DFT-PBEsol gives ZrTi3O8 [P2/m] (+3% (100) biaxial strain) a CBM effective mass of 0.95 m_e. DFT (r2SCAN) predicts that sphalerite-type CdTe (uniaxial [110] strain of +2.4%, laterally clamped) has a CBM effective mass of 0.09 m_e. Experiment gives unstrained CdTe (F-43m) an electron mass of 0.11 m_e (density-of-states). DFT-PBEsol predicts that HfO2 [P42/nmc] (-1.2% (100) biaxial strain) has a CBM effective mass of 0.77 m_e. DFT-PBE predicts that MgZnB4C4 [P2/m] has a CBM effective mass of 0.42 m_e. PBE+D3(BJ) predicts that MgCdS10 [C2/m] has a CBM effective mass of 0.69 m_e. DFT-PBEsol predicts that wurtzite AlN [P63mc] (+2% uniaxial strain along [0001]) has a CBM effective mass of 0.29 m_e. PBE+D3(BJ) gives Al2PAs [R3m] (uniaxial [0001] strain of +3%, laterally clamped) a CBM effective mass of 0.33 m_e. DFT-PBEsol predicts that gamma-Si3N4 [Fd-3m] (+2.4% (001) biaxial strain) has a CBM effective mass of 0.38 m_e. When Si3N4 (amorphous) is measured, the electron mass is 0.5 m_e (film, approximate value). PBE+D3 predicts that Mg6S4TeSe [R3] has a CBM effective mass of 0.24 m_e. PW91 predicts that Ta2O5 [Pmm2] has a CBM effective mass of 0.57 m_e. DFT-PBEsol gives KScHf2O6 [P4/mmm] (remark: doubtful) a CBM effective mass of 0.88 m_e. DFT (LDA) gives Al8P3As5 [Pm] (uniaxial [001] strain of -3.6%, laterally clamped) a CBM effective mass of 0.31 m_e. WC predicts that Ga5AlP4As2 [P3m1] (+1.6% uniaxial strain parallel to [11-20]) (remark: doubtful: the result may have an error that comes from the set-up or the analysis) has a CBM effective mass of 0.23 m_e. DFT-PBEsol gives Li3NbO4 [Pnma] (constrained to the Li3VO4 lattice) (remark: doubtful) a CBM effective mass of 1.09 m_e. DFT (LDA) predicts that K6ZnS4 [P63mc] (+0.75% uniaxial strain along [11-20]) has a CBM effective mass of 0.33 m_e. DFT-PBE gives InAlN2 [Cm] (-0.8% biaxial strain in the (001) plane) a CBM effective mass of 0.18 m_e. SCAN predicts that KLiNb2O6 [R3m] (-1.6% (0001) biaxial strain) has a CBM effective mass of 2.01 m_e. SCAN predicts that Cd3ZnSe4 [P3m1] has a CBM effective mass of 0.10 m_e. DFT (r2SCAN) gives La2YLuO6 [P3m1] (-2% (0001) biaxial strain) a CBM effective mass of 1.53 m_e. DFT-PBE gives Mo2F5 [C2/c] (remark: not the ground state; doubtful: the run may have ended in a false, metastable or unconverged electronic or spin state) a CBM effective mass of 1.05 m_e. DFT-PBE gives Sr3MgPtO6 [R-3c] (remark: doubtful) a CBM effective mass of 5.77 m_e. DFT-PBEsol gives Hf2GeSiO8 [Cmm2] (+1.8% shear strain between [001] and [100]) a CBM effective mass of 0.59 m_e. PBE+D4 gives Al2SeS [P-6m2] a CBM effective mass of 0.50 m_e. DFT-PBE predicts that SiGe [P3m1] (at 2 GPa) has a CBM effective mass of 0.22 m_e.